| Compound | Symmetry | System | Functional | Remark | Result |
|---|---|---|---|---|---|
| gas-phase dissociative electron attachment e⁻ + triaz → CH3CHNNNCH(CH3)2⁻ + CH3 | - | parent molecule: the neutral radical of the 1,3-diisopropyltriazenido ligand | CCSD(T)//ωB97X-D3(BJ) | not checked against measurements | thermochemical threshold energy at 0 K 1.03 eV |
| selenium vacancy with an added hydrogen atom near the interface of amorphous Al$_{2}$O$_{3}$ on monolayer WSe$_{2}$ | - | within 1L WSe$_{2}$, 1.6 Å away from interface no. 1 | HSE06+D3(BJ) | one site in one model; includes a wider rearrangement of the stack; not checked against measurements | binding energy (positive if bound) relative to interstitial H 0.4 Å into the amorphous Al2O3 (Fermi level at the CBM of monolayer WSe2) 0.48 eV |
| the aqueous cleavage of the Si-O bond of Si(OH)2F-OSi(OH)3 (a cluster model of SiO2) by H3PO4 with H3O⁺ | - | 3 further explicit waters, etchant at 1 mol/L, its parts already together, associative path | ωB97M-V/C-PCM//B3LYP-D4 | this method missed its lab check; the change with temperature is unreliable | log10 of the Eyring rate per bond in s⁻¹ (80 °C, 1 mol/L of preassociated etchant) -0.2; log10 of the Eyring rate per bond in s⁻¹ (160 °C, 1 mol/L of preassociated etchant) -0.1 |
| bare GaAs(110) | - | F atom (in FN; bonded to N) of reacted NF3 (split into FN (on As and Ga) and 2 × F (on Ga)), coverage 0.74 per nm² | PBEsol ΔSCF on r2SCAN+rVV10 geometries | not checked against measurements; other products may be lower; less sure, as electrons probably drifted into a level that the hole pulls down | core-level F 1s binding-energy shift (relative to F bonded to N in gaseous NF3) -4.76 eV |
| single interstitial Ta atom in a-InGaZnO$_{4}$ | - | in charge state +5, mean value across supercells | HSE06 on r2SCAN geometries | not checked against measurements; a learned potential made the glass; a saddle is unconfirmed; a lower path may be missing | barrier to migrate 10 Å from its lowest site 5.96 eV |
| monoclinic Ga$_{2}$O$_{3}$ | - | $\mathrm{Mg_{Ga}}$-$\mathrm{N_{O}}$ complex, charge +3, at a 6-fold site of Ga and a 3-fold site of O, C1 symmetry, atom: the defect's N, with 2 O and 1 Ga as neighbours | r2SCAN | - | on-site force constant (stiffest axis, with all other atoms held) 40.5 eV/Å²; on-site force constant (middle axis, with all other atoms held) 32.2 eV/Å²; on-site force constant (softest axis, with all other atoms held) 7.29 eV/Å² |
| Cl dopant at the O site of amorphous In-Zn-O with cation ratio In:Zn = 5:1 | - | original O-site coordination: 1 Zn + 2 In at 1.93, 2.10 and 2.14 Å, respectively | r2SCAN | a learned potential made the glass; not checked against measurements; one site in one model; a lower form exists | Fermi level, counted upwards from the conduction band minimum, at which the ion takes two electrons and parts into a neutral O vacancy and a distant ion (charge +1) 1.09 eV |
| Ru | P6$_{3}$/mmc | ordered substitutional alloy with P occupying 1/16 of the Ru sites, neutral Ru15P cell of symmetry Pm | PBEsol | - | mean lattice constant a (of the host's cell) 2.684 Å; mean lattice constant c (of the host's cell) 4.252 Å |
| the second intermediate in the aqueous cleavage of the Si-O bond of Si(OH)3-OSO2OH (a cluster model of SiO2 in sulfuric acid) by HO2⁻ (keeping its O-O bond) | - | 3 further explicit waters, etchant at 1 mol/L, associative path; at this point: adduct | ωB97M-V/SMD//B3LYP-D4 | - | Si-O Wiberg bond order (bond to the leaving group) 0.46; intrinsic atomic orbital charge on the central Si 1.85 e; intrinsic atomic orbital charge on the leaving O -0.97 e |
| an extra Zr atom in amorphous Ta75Si25 | - | relaxed from the largest voids, mean over sites | r2SCAN | not checked against measurements; a learned potential made the glass | solution energy (against bulk Zr) 1.63 eV |
| bare α-Al$_{2}$O$_{3}$ (0001) substrate | - | surface Al atom (bonded to 3 O, and to Cl of the adsorbate; 0.3 Å above the adsorbate-free surface's top heavy atom; one of 3 alike) beside intact adsorbed InCl3, coverage 0.73 × 10¹⁴ cm⁻² | PBEsol ΔSCF on r2SCAN+rVV10 geometries | its lab check passed, but had no case like this; its calibration, in a metal, may not carry over | core-level Al 2p3/2 binding energy (from the vacuum level of the adsorbate-free surface, calibrated to one measured line) 78.92 eV |
| insertion reaction TiBr$_{4}$ + GeH$_{2}$ → Ti(GeH$_{2}$Br)Br$_{3}$ in the gas phase | - | - | ωB97M-V//ωB97X-D3(BJ) | this method missed its lab check on transition metals' reaction enthalpies; the bond is only partly broken in the product | reaction enthalpy at 298 K -106.8 kJ/mol; Gibbs energy of reaction at 100 °C and 1 bar -53.0 kJ/mol; Gibbs energy of reaction at 200 °C and 1 bar -38.2 kJ/mol; Gibbs energy of reaction at 300 °C and 1 bar -23.4 kJ/mol; Gibbs energy of reaction at 400 °C and 1 bar -8.8 kJ/mol |
| amorphous In-Zn-O with In:Zn = 2:1 | - | Zn atom (bonded to 4 O; 3.29 Å from the defect) at interstitial H (charge +1; as a hydroxyl; nearest metals In at 2.6 Å, In at 2.7 Å, In at 3.0 Å, In at 3.1 Å and In at 3.1 Å) | LAK on r2SCAN geometries | such values missed their lab check; a learned potential made the glass; includes a lasting rearrangement of the glass | quadrupole coupling C_Q of ⁶⁷Zn -32.3 MHz |
| an extra Sn atom in amorphous TiN | - | relaxed from the largest voids, mean over sites | r2SCAN | this method missed its lab check; a learned potential made the glass; the glass settled further at some sites; an estimate, as the glass settled further at some sites; single hops understate the barrier to diffusion | solution energy at the easiest hop's saddle (against bulk Sn) 4.55 eV |
| scission of the Si-N bond of Si(NH$_{2}$)$_{2}$(OH)-NHSiH$_{3}$ (a Si3N4 model cluster) by HF$_{2}$⁻ in aqueous solution | - | 6 additional explicit water molecules, 1 M etchant, associative mechanism | LC-ωPBE-D3(BJ)/SMD//B3LYP-D4 | this method missed its lab check | Gibbs energy of the reactant complex relative to the separated reactants (25 °C) -1.7 kJ/mol; Gibbs energy of the first transition state relative to the separated reactants (Si-F forms, 25 °C) 15.5 kJ/mol; Gibbs energy of the first intermediate relative to the separated reactants (adduct, 25 °C) -33.1 kJ/mol; Gibbs energy of the second transition state relative to the separated reactants (3 H transfers, 25 °C) 29.1 kJ/mol; Gibbs energy of the second intermediate relative to the separated reactants (adduct, 25 °C) 12.9 kJ/mol; Gibbs energy of the third transition state relative to the separated reactants (Si-N breaks, 25 °C) 23.2 kJ/mol |
| bixbyite In2O3 | Ia-3 | Mo on In's site next to N on O's site, in its lowest form at each charge | HSE06 | not checked against measurements | lowest principal value of the elastic dipole (positive if it expands the crystal) (charge +2, Fermi level at the valence band top) -3.3 eV; middle principal value of the elastic dipole (positive if it expands the crystal) (charge +2, Fermi level at the valence band top) -2.7 eV; highest principal value of the elastic dipole (positive if it expands the crystal) (charge +2, Fermi level at the valence band top) 1.0 eV |
| silicon dangling bond with two O back-bonds and one Si back-bond near the SiO$_{2}$/Si(110) interface | - | 1.4 Å into the amorphous SiO2 from interface 1, total charge 0, reaction: Si-F + H2O → Si-OH + HF | HISS | one path at one site in one model; a route with other bond changes is lower; the products have a lower arrangement; not checked against measurements | reverse barrier 0.89 eV |
| orthorhombic HfO2(100) on amorphous SiO2 | - | interstitial H (charge -1; 1.1 Å into the orthorhombic HfO2 from the interface; nearest its centre are H at 0.0 Å, Hf at 2.0 Å and Hf at 2.0 Å) in a stack | PBEsol on HSE06 geometries | atoms' shifts narrowly missed their lab check; one small model of the interface | initial-state Hf 4f binding-energy shift caused by the defect (one atom 3.1 Å from the defect's centre) -0.20 eV; initial-state Si 2p binding-energy shift caused by the defect (one atom 3.1 Å from the defect's centre) -0.30 eV; initial-state O 1s binding-energy shift caused by the defect (one atom 3.6 Å from the defect's centre) -0.16 eV; initial-state O 1s binding-energy shift caused by the defect (one atom 3.7 Å from the defect's centre) -0.26 eV |
| short-circuited TiN(111)/Pca2_1-ZrO$_{2}$(001)/TiN(111) heterostructure with each electrode terminated by its Ti plane | - | 8 cation planes thick, rock-salt TiN strained to fit the film, abrupt single-domain model, polarization counted from cubic fluorite, with 1/2 O added for each outermost cation at its top interface, polarized toward the top interface | HSE06 band edges on the r2SCAN+rVV10 line-up | this method missed its lab check | electron barrier (interface that the polarization points away from) 1.31 eV; electron barrier (interface that the polarization points toward) 0.78 eV; hole barrier (interface that the polarization points away from) 4.24 eV; hole barrier (interface that the polarization points toward) 4.77 eV |
| aqueous-phase silicon–oxygen bond scission by H$_{3}$PO$_{4}$ with H$_{3}$O⁺ participation in silicon oxynitride modeled as the Si(NH$_{2}$)$_{2}$(OH)-OSiH$_{3}$ cluster | - | 1 M pre-complexed etchant, +3 explicit H2O, associative route | PBE0-D3(BJ)/SMD//B3LYP-D4 | this method missed its lab check; in ωB97M-V/SMD it lies below a neighboring minimum, so is no barrier from that side | Gibbs energy of the fourth transition state relative to the separated reactants (H transfer, 25 °C) -36.1 kJ/mol; Gibbs energy of the sixth transition state relative to the separated reactants (H transfer, 25 °C) -79.5 kJ/mol; Gibbs energy of the seventh transition state relative to the separated reactants (H transfer, 25 °C) -62.3 kJ/mol |
| Mo(N(CH3)2)4 adsorbed on Mo(110) precovered with 9.1 CO per nm² | - | slab cell with a surface area of 1.75 nm² | RPBE//rev-vdW-DF2 | the same calculation in rev-vdW-DF2 missed its lab check on clean surfaces; an adsorbed state may be short-lived; it binds differently on the clean surface | change in adsorption energy from the clean surface (positive if weaker) 0.39 eV |
| amorphous Ga-Zn-O with Ga:Zn = 1:2 | - | O atom (bonded to 1 Ga and 3 Zn at 1.91 to 2.05 Å), quenched sample no. 7, free of defects | LAK on r2SCAN geometries | such values missed their lab check; a learned potential made the glass | quadrupole coupling C_Q of ¹⁷O -1.10 MHz |
| amorphous In-Ga oxide (In:Ga = 1:2) | - | Ga atom (bonded to 4 O; 3.65 Å from the defect) at interstitial H (charge +1; as a hydroxyl; nearest metals Ga at 2.4 Å, Ga at 2.4 Å, Ga at 3.0 Å, Ga at 3.1 Å and In at 3.4 Å) | r2SCAN | not checked against measurements; a learned potential made the glass; without the cell's charged background, about 0.2 eV higher per unit of positive charge; with the core hole its sign may differ | initial-state Ga 1s binding-energy shift (relative to its element's mean in the defect-free film) -0.20 eV; initial-state Ga 1s binding-energy shift (relative to the same atom without the defect) 0.15 eV |
| bare rhodium (111) substrate | - | band of the symmetric Rh-N stretch of NH2 bonded to two Rh (2 modes per cell) at the reacting site after the step N2H4 → NH2* + NH2* (N2H4 dissociates at its N-N bond), 1.0 nm² per periodic cell | rev-vdW-DF2 | the product may have lower forms | mean length of the stretching bonds 2.067 Å |
| HI* → H* + I* on NiSi(111) (Ni/Si-terminated) with 6.0 I/nm² preadsorbed | - | slab cell with a surface area of 1.16 nm² | rev-vdW-DF2 | - | I-H distance in the transition state (breaking bond) 2.11 Å; magnitude of the transition state's imaginary frequency (rigid slab) 423 cm-1; net Bader charge on the adsorbate in the transition state -0.40 e; zero-point correction to the forward barrier -0.04 eV |
| the reaction Ni(Me-amd)2* → Ni(Me-amd)* + Me-amd* on Al/Ni-terminated NiAl(110) precovered with 2.4 Me-amd per nm² | - | 1.64 nm² cell, Me-amd: N,N'-dimethylacetamidinate | rev-vdW-DF2 | the barrier may be far too high, as the path may not begin at the reactant's lowest pose; the saddle has no imaginary mode on a rigid slab | Ni-N distance in the transition state (breaking bond) 2.34 Å; net Bader charge on the adsorbate in the transition state -1.69 e; zero-point correction to the forward barrier -0.03 eV |
| amorphous mixed oxide of indium, gallium and zinc in the atomic proportions 3:2:1 | - | In atom (bonded to 5 O; to 6 O without the defect; 2.61 Å from the defect) at an O vacancy holding one H (charge -1; as H on metal; the missing O was bonded to 2 In, 1 Ga and 1 Zn; nearest metals Zn at 1.8 Å, Ga at 2.0 Å, In at 2.2 Å, In at 2.6 Å and In at 3.3 Å) | r2SCAN | not checked against measurements; a learned potential made the glass; it may ionize in a larger cell; metals trap two of the electrons, and in HSE06 such forms are almost never as stable as charge +1; includes a lasting rearrangement of the glass; without the cell's charged background, about 0.2 eV higher per unit of positive charge; with the core hole its sign may differ | initial-state In 1s binding-energy shift (relative to its element's mean in the defect-free film) 0.45 eV; initial-state In 1s binding-energy shift (relative to the same atom without the defect) 0.14 eV |
| WC | P-6m2 | free-standing 3.06 nm thick (11-20) film, 21 atomic layers, 300 K, current along [1-100] | PBEsol on rescaled r2SCAN geometries | not checked against measurements; functionals differ widely on its moments | ballistic conductance per width 10.8 G₀/nm; ballistic conductance per cross-sectional area 0.274 ×10¹⁵ S/m²; ratio to the bulk's ballistic conductance per area 0.903; ratio to the bulk's conductivity (at the same constant relaxation time) 0.716 |
| O vacancy near the interface of amorphous Al$_{2}$O$_{3}$ on bixbyite In$_{2}$O$_{3}$(001) | - | within non-crystalline Al$_{2}$O$_{3}$, 0.0 Å from interface no. 2 | HISS | one site in one model; a metastable level in HSE06; the defect moves or rebonds away from this site; a nearby site is lower; a lower state of another sort isn't counted; the same calculation in HSE06 missed its lab check | transition level above valence band of bixbyite In2O3 (+1/0) 2.90 eV |
| Cr_Mo + H adatom pair in a suspended 2H-MoTe$_{2}$ monolayer | - | - | rev-vdW-DF2 | - | most stable charge with Fermi level in mid gap 0.00 e |
| Cu | Fm-3m | Co impurity on the (111) surface, stepped (557) surface, unreconstructed, close-packed {100}-faceted steps, 12.4 Å terraces, atomic Co adsorbed at fcc terrace sites 7.6 Å apart parallel to the step | PBEsol | - | height above the unrelaxed terrace 1.72 Å; shortest Co-Cu distance 2.31 Å |
| monoclinic (P21/c) HfO2 with Sr on 6.25% of the cation sites and Nb on 12.5% of the cation sites | - | stress-free, one quasi-random Hf26Nb4Sr2O64 cell | HSE06 on r2SCAN+rVV10 geometries | not checked against measurements | computed band gap (counting any defect levels) 4.49 eV |